Computed values

Task: estimate the r²SCAN result for the 99Ru Mössbauer spectrum of Ca2RuH6 in Fm-3m.
Answer: Ru IS vs. Ru metal -0.14 mm/s and ruthenium nuclear quadrupole coupling e²Qq 0.00 mm/s

Task: estimate the r²SCAN result for LiLa2ScS5 in Cmc21.
Answer: average QTAIM charge of Li 0.87 e, average QTAIM charge of La 1.93 e, average QTAIM charge of Sc 1.86 e and average QTAIM charge of S -1.32 e